{"compound": "LaAu4ZnIn", "space_group": "I-4m2", "system": "at the lattice parameters of SrAu4ZnIn", "method": "DFT (PBEsol)", "electron-phonon resistivity at 300 K [μΩ-cm]": 25.2}
{"compound": "Rh3Al", "space_group": "Pm-3m", "system": "at the lattice parameters of Rh3Ga", "method": "r2SCAN meta-GGA", "electron-phonon resistivity at 300 K [μΩ-cm]": 19.8}
{"compound": "Ba4Ag", "space_group": "Pm-3m", "method": "r2SCAN meta-GGA", "remark": "doubtful", "electron-phonon resistivity at 300 K [μΩ-cm]": 58.8}
{"compound": "Mg4AgCu", "space_group": "I422", "method": "r2SCAN meta-GGA", "electron-phonon resistivity at 300 K [μΩ-cm]": 5.2}
{"compound": "AuAg2Zn", "space_group": "I-4m2", "system": "at the lattice parameters of AuCu2Zn", "method": "r2SCAN meta-GGA", "electron-phonon resistivity at 300 K [μΩ-cm]": 2.8}
{"compound": "Au", "system": "uniaxial [110] strain of +1%", "measured": "unstrained Au (Fm-3m): resistivity 2.4 μΩ cm (bulk value)", "method": "DFT (PBEsol)", "electron-phonon resistivity at 300 K [μΩ-cm]": 2.4}
{"compound": "CaMgZn", "space_group": "I4mm", "system": "at the lattice parameters of CaMgCu", "method": "DFT (PBEsol)", "electron-phonon resistivity at 300 K [μΩ-cm]": 14.0}
{"compound": "Zr5Li", "space_group": "P4/mmm", "method": "r2SCAN meta-GGA", "electron-phonon resistivity at 300 K [μΩ-cm]": 72.2}
{"compound": "L12 TaRh3", "space_group": "Pm-3m", "method": "DFT (PBEsol)", "electron-phonon resistivity at 300 K [μΩ-cm]": 8.1}
{"compound": "La2Rh3Al", "space_group": "R-3m", "method": "DFT (PBEsol)", "electron-phonon resistivity at 300 K [μΩ-cm]": 27.5}
{"compound": "NbNiAs", "space_group": "P-62m", "method": "r2SCAN meta-GGA", "electron-phonon resistivity at 300 K [μΩ-cm]": 66.1}
{"compound": "MgHf3N4", "space_group": "Pm-3m", "method": "DFT (PBEsol)", "electron-phonon resistivity at 300 K [μΩ-cm]": 13.3}
{"compound": "Ti2VMoC4", "space_group": "P2/m", "method": "r2SCAN meta-GGA", "electron-phonon resistivity at 300 K [μΩ-cm]": 37.2}
{"compound": "HfZrAl4", "space_group": "F-43m", "method": "r2SCAN meta-GGA", "remark": "doubtful", "electron-phonon resistivity at 300 K [μΩ-cm]": 29.7}
{"compound": "Sr2PtAgN", "space_group": "P4/mmm", "method": "DFT (PBEsol)", "electron-phonon resistivity at 300 K [μΩ-cm]": 10.1}
{"compound": "TiIrSi2", "space_group": "Pmc21", "method": "DFT (PBEsol)", "electron-phonon resistivity at 300 K [μΩ-cm]": 64.5}
{"compound": "Ti2SbS", "space_group": "R3m", "method": "r2SCAN meta-GGA", "electron-phonon resistivity at 300 K [μΩ-cm]": 30.4}
{"compound": "TiCoSi", "space_group": "P-62m", "method": "r2SCAN meta-GGA", "remark": "doubtful", "electron-phonon resistivity at 300 K [μΩ-cm]": 95.8}
{"compound": "Zr2CdC", "space_group": "P63/mmc", "system": "on the lattice of Zr2InC", "method": "DFT (PBEsol)", "electron-phonon resistivity at 300 K [μΩ-cm]": 40.6}
{"compound": "Hf2AlN", "space_group": "P63/mmc", "system": "on the lattice of Ti2AlN", "method": "r2SCAN meta-GGA", "electron-phonon resistivity at 300 K [μΩ-cm]": 14.2}
{"compound": "Ba2SrCaAu", "space_group": "P4/mmm", "method": "DFT (PBEsol)", "electron-phonon resistivity at 300 K [μΩ-cm]": 39.2}
{"compound": "L12 PtPd3", "method": "r2SCAN meta-GGA", "electron-phonon resistivity at 300 K [μΩ-cm]": 10.8}
{"compound": "Ru2Pt", "space_group": "I4/mmm", "method": "r2SCAN meta-GGA", "electron-phonon resistivity at 300 K [μΩ-cm]": 8.1}
{"compound": "Sr2PtZn", "space_group": "Amm2", "method": "r2SCAN meta-GGA", "electron-phonon resistivity at 300 K [μΩ-cm]": 20.9}
{"compound": "TaW2Mo5", "space_group": "I4/mmm", "method": "r2SCAN meta-GGA", "electron-phonon resistivity at 300 K [μΩ-cm]": 4.6}
{"compound": "TiMoNiAl", "space_group": "F-43m", "method": "DFT (PBEsol)", "electron-phonon resistivity at 300 K [μΩ-cm]": 54.5}
{"compound": "TiGa2Al", "space_group": "I-4m2", "system": "at the lattice parameters of ZrGa2Al", "method": "r2SCAN meta-GGA", "electron-phonon resistivity at 300 K [μΩ-cm]": 15.7}
{"compound": "Sr2Pt2Al", "space_group": "Immm", "system": "at the lattice parameters of Sr2Pt2Sn", "method": "r2SCAN meta-GGA", "electron-phonon resistivity at 300 K [μΩ-cm]": 22.8}
{"compound": "AuCu3", "space_group": "P63/mmc", "system": "at the lattice parameters of PdCu3", "measured": "unstrained AuCu3 (Pm-3m): resistivity 4.27 μΩ cm (293 K, atomically ordered)", "method": "DFT (PBEsol)", "electron-phonon resistivity at 300 K [μΩ-cm]": 3.1}
{"compound": "CoNi2Al3", "space_group": "P-3m1", "method": "r2SCAN meta-GGA", "electron-phonon resistivity at 300 K [μΩ-cm]": 9.3}
{"compound": "HfTaNbC3", "space_group": "P3m1", "system": "+2.4% (11-20) biaxial strain, out-of-plane dimension fixed", "method": "r2SCAN meta-GGA", "electron-phonon resistivity at 300 K [μΩ-cm]": 35.4}
{"compound": "LaPdGa2Al4", "space_group": "P4/mmm", "method": "r2SCAN meta-GGA", "electron-phonon resistivity at 300 K [μΩ-cm]": 16.0}